Simulation summary

Compound, Symmetry, System, Method, Remark, Result
half-Heusler ZrCoBi, -, -1.5% [110] uniaxial strain, DFT (r2SCAN), -, volume 19.6 Å³/atom
Ta2Nb2CN3, P-6m2, -, SevenNet-l3i5 (machine-learned potential), -, elastic constant C44 143.2 GPa; Poisson's ratio (Hill average) 0.335; longitudinal speed of sound in a polycrystal 6.561 km/s; transverse speed of sound in a polycrystal 3.269 km/s; elastic Debye temperature 488.8 K
ScBiAl2O6, R3, +1.6% [1-100] uniaxial strain, DFT (PBE), -, "energy relative to the unstrained cell 1.988 meV/atom; uniaxial stress, positive in tension 3.894 GPa"
InAlO3, R32, "under uniaxial strain of +2.25% in the [0001] direction, other dimensions fixed", DFT (PBEsol), -, mean electron mass 0.25 m_e
CrTaNbC3, Amm2, ferromagnetic order, DFT (PBE), -, largest spin moment on one atom 2.352 μB
KCu7O4, C2/m, -, PBE+D4, -, mean electron mass 1.14 m_e
cubic perovskite SrNbO3, Pm-3m, -1.5% [110] uniaxial strain, WC, -, density of states within about 0.2 eV of the Fermi level 0.247 states/eV per atom
Na2PdC2, P-3m1, "(0001) in-plane biaxial strain of +2%, no out-of-plane cell relaxation", DFT (PBE), doubtful, hole mass (harmonic mean over directions) 0.797 m_e
lanthanum zirconate pyrochlore, -, -0.8% [001] uniaxial strain, DFT (LDA), doubtful, hole mass (harmonic mean over directions) 0.817 m_e
RuRh2Co3, P3m1, -, DFT (LDA), doubtful: it includes the strain energy of another functional's geometry, energy of formation 0.13 eV/atom
Ga5AlP6, Cm, (001) plane strained biaxially by +1%, PBE0@PBE, -, theoretical band gap 2.88 eV
HgZn4S5, R3m, +1% [1-100] uniaxial strain, DFT (PBEsol), -, "energy relative to the unstrained cell 0.435 meV/atom; uniaxial stress, positive in tension 0.785 GPa"